1. gas-phase reaction Hf(SiMe3)4 → Hf(SiMe3)3 + SiMe3: PBE0-D3(BJ) Hf-Si distance to the leaving ligand in the reactant 2.742 Å, total Wiberg-Mayer bond order to the leaving ligand 0.86, relaxed force constant of the bond that breaks 107 N/m, Bader charge on the leaving ligand in the reactant -0.43 e, electronic dissociation energy to unrelaxed fragments 266 kJ/mol